* amorphous 52SnO2–26SiO2–22ZnO (mol%): r2SCAN+rVV10 (remark: a learned potential made the glass) harmonic cV at 500 K 0.535 J/g·K, harmonic cV at 600 K 0.557 J/g·K
* amorphous B75Si25 at 2.494 g/cm³: r2SCAN+rVV10 (remark: a learned potential made the glass) harmonic cV at 100 K 0.216 J/g·K, harmonic cV at 150 K 0.430 J/g·K, harmonic cV at 200 K 0.637 J/g·K, harmonic cV at 250 K 0.817 J/g·K, harmonic cV at 300 K 0.966 J/g·K, harmonic cV at 400 K 1.18 J/g·K